Computed values

Fe2Co3Si (space group #164); r2SCAN meta-GGA; current spin polarization P (majority minus minority): 90 %; lowest plasma frequency ω_p along any direction: 4.93 eV; maximum directional plasma frequency ω_p,max: 5.84 eV; product of bulk resistivity and electron mean free path: 13.6 10⁻¹⁶ Ω m²; product of bulk resistivity and mean free path along the most favourable axis: 11.9 10⁻¹⁶ Ω m²; ρ × λ (worst-case axis): 19.2 10⁻¹⁶ Ω m²
r-TiAl2; r2SCAN meta-GGA; current spin polarization P (majority minus minority): 0.00 %; lowest plasma frequency ω_p along any direction: 2.70 eV; maximum directional plasma frequency ω_p,max: 3.66 eV; product of bulk resistivity and electron mean free path: 21.2 10⁻¹⁶ Ω m²; product of bulk resistivity and mean free path along the most favourable axis: 17.6 10⁻¹⁶ Ω m²; ρ × λ (worst-case axis): 35.5 10⁻¹⁶ Ω m²